With mBEEF, we obtain for Cd3SnTe4 (I-42m, no. 121) an average electron effective mass of 0.28 m_0.

Calculations on InN4Sc2Y (I-4m2, no. 119) with r2SCAN yield an average electron effective mass of 0.34 m_0.

With vdW-DF3-opt2, we obtain for AgZn2InSe4 (I-42m) an average electron effective mass of 0.04 m_0.

Calculations on Au2PRbSe4 (I222, no. 23) with HISS+SOC yield an average electron effective mass of 0.58 m_0.